Computed values

1. SrAl$_4$ (I4/mmm): r2SCAN meta-GGA DOS within ~0.2 eV of E$_F$ 0.234 states/eV per atom
2. RhCu$_5$Al$_6$ (Pmmm): r2SCAN meta-GGA ρ 6.218 g/cc, mean distance to the closest neighbouring atom 2.556 Å
3. Fe$_2$Pt$_3$Pd$_3$ (P4mm), -2.25% isotropic strain within the (001) plane: DFT-LDA total magnetic moment per atom 1.05 Bohr magnetons per atom
4. MgF$_2$ (Imma), C2/m before relaxation: DFT-LDA computed minimum direct energy gap 6.272 eV; vs lab value: MgF2 (P42/mnm): band gap 12.0 eV